Calculated properties

Crystal, Symmetry, Functional, Remark, Total magnetic moment per atom [Bohr magnetons per atom]
O32Se7SiTe8, "P1, #1", r2SCANh, -, 0.00
La12O28PSb3, "C2/m, #12", r2SCANh, -, 0.00
CaO8Zn7, "P3m1, #156", DFT (r2SCAN), -, 0.00
AsCuSiZr, "P4/nmm, #129", DFT-PBEsol, -, 0.00
Al6BFe10, "P-31m, #162", DFT (r2SCAN), -, 1.37
low-temperature O5V3, -, r2SCAN+U+rVV10, -, 0.62
Ho4In21Ni10, "C2/m, #12", DFT (r2SCAN), 4f moments left out, 0.00
Ge3Nb2Ti3, "P63/mcm, #193", DFT (r2SCAN), -, 0.00